Simulation summary

[DFT-r2SCAN] orthorhombic Pt₂GeBi (Pbcm, #57), (100) surface, 7.8-Å-thick slab: electron work function = 4.24 eV
[DFT-PBEsol] Hf₂AlB₆, (10-10)-oriented film, ~9 Å slab cut parallel to {11-20} of the hexagonal parent structure, with Nb occupying the outermost Hf sites: electron work function = 4.85 eV
[r²SCAN+rVV10] Sc5IrNi4 (P4/mmm), (110) surface, 8.8 Å film: electron work function = 3.76 eV
[DFT-PBEsol] orthorhombic PdNi₂B (Cmcm, #63), (001) surface, 13.3-Å-thick slab: electron work function = 4.31 eV
[mBEEF] cubic Mn₃Pt (Pm-3m, #221), (111) surface, 4.1-Å-thick slab (remark: doubtful): electron work function = 4.85 eV
[DFT-HSE06] tetragonal Ta₂Al (I4/mcm, #140), (101) surface, 9.9-Å-thick slab: electron work function = 4.18 eV
[optPBE-vdW] orthorhombic La₃Bi₂Te (Immm, #71), (010) surface, 9.8-Å-thick slab: electron work function = 3.33 eV
[DFT-r2SCAN] Pt₂NiCu₃, (001)-oriented film, slab thickness of about 11 Å, surface indexed in the ordered cell: electron work function = 5.27 eV
[mBEEF] cubic MoCoGa (F-43m, #216), (110) surface, 9.8-Å-thick slab: electron work function = 4.49 eV
[DFT-r2SCAN] triclinic InSnSe₃ (P-1, #2), (001) surface, 21.6-Å-thick slab: electron work function = 5.33 eV
[DFT-PBEsol] monoclinic Mg₂HfZr₃N₆ (C2/m, #12), (010) surface, 14.3-Å-thick slab: electron work function = 2.81 eV
[r²SCAN+D3(BJ)-ATM] Zr₂S₃Se, S-site Cl (ClS) (site 1 of 3) in a sheet, 1-in-18 replacement (remark: doubtful): electron work function = 5.07 eV
[DFT-PBEsol] tetragonal Pt₂Ni (I4/mmm, #139), (001) surface, 11.0-Å-thick slab: electron work function = 5.66 eV
[optPBE-vdW] tetragonal Hf₄SnGe (P4/mcc, #124), (101) surface, 4.2-Å-thick slab: electron work function = 4.02 eV
[DFT-HSE06] orthorhombic Ti₂Ni₃ (Cmcm, #63), (001) surface, 4.3-Å-thick slab: electron work function = 4.19 eV
[DFT-HSE06] hexagonal Co₂PdNi (P-6m2, #187), (11-20) surface, 3.8-Å-thick slab (remark: doubtful: the cells may be in different spin or electronic states, so their differences needn't come from the stated change): electron work function = 4.34 eV
[DFT-HSE06] monoclinic Ta₂RuPt (C2/m, #12), (001) surface, 14.5-Å-thick slab: electron work function = 4.29 eV
[DFT-r2SCAN] trigonal NbSn₂S₆ (P-31m, #162), 2D sheet, 2L (remark: doubtful: the cells may differ in a second way, such as a distortion that only some of them made, so their differences needn't come from the stated change): electron work function = 6.01 eV
[DFT-HSE06] monoclinic MnFeS₃ (P2₁/m, #11), (100) surface, 11.1-Å-thick slab (remark: doubtful): electron work function = 5.99 eV
[DFT-HSE06] orthorhombic Hf₂MoPtSi₂ (Pmc2₁, #26), (010) surface, 15.4-Å-thick slab: electron work function = 4.36 eV
[r²SCAN+rVV10] tetragonal NiCu₂Si (I-4m2, #119), (100) surface, 3.6-Å-thick slab: electron work function = 4.46 eV
[optB88-vdW] BaPd₂Sb₂, (100)-oriented film, thickness of about 7 Å, with substitution of the outermost Pd by Ni: electron work function = 3.68 eV
[DFT-HSE06] monoclinic Hf₆C₅O (C2/m, #12), (010) surface, 9.8-Å-thick slab: electron work function = 3.58 eV
[DFT-PBEsol] Ta₈Pd, (100)-oriented film, slab thickness of about 10 Å: electron work function = 4.03 eV